## TiV2MoS6 [R3]
HSE06 results
theoretical Eg: 0.0 eV